Computed values

PET-OMat-S (machine-learned potential) gives the (1 0 0) face of orthorhombic zirconium cobalt hydride (ZrCoH3) (Cmcm, no. 63) (thickness t = 7.1 Å) a surface energy of 1.43 J m-2.
r²SCAN predicts that monoclinic GaAl3In2Sb2As4 (C2, no. 5) has an average volume per atom of 26.7 Å3/atom.
DFT-LDA gives PtPd2 (P-3m1) (remark: doubtful) an electronic density of states near the Fermi level (within about 0.4 eV) of 1.596 states/eV per atom.
r²SCAN predicts that Bi_{Ti} in a sheet of TiMoTe4 (titanium molybdenum telluride) (25% Bi-doped) (remark: doubtful) has a WF of 4.97 eV.